DFT results

fluorite-type AuGa2 | the RPA on a second structure type (on r2SCAN's orbitals) | RPA relative energy of the rutile structure 190 meV per atom | absolute RPA energy difference from the rutile structure 190 meV per atom
cubic cerium(IV) oxide | the RPA on a second structure type (on r2SCAN's orbitals) | RPA relative energy of the rutile structure 211 meV per atom | absolute RPA energy difference from the rutile structure 211 meV per atom